crystal & symmetry & method & remark & result \\
\hline
SrSm3C & Pm-3m & r²SCAN & 4f moments left out; the magnetic order is undecided & maximum local magnetic moment 0.05 μ_B; saturation magnetic polarisation Js 0.04 T; spin polarization ratio at the Fermi energy (absolute value) 23 % \\
KGeP & P6_3mc & r²SCAN+rVV10 & - & average volume per atom 24.8 Å3/atom \\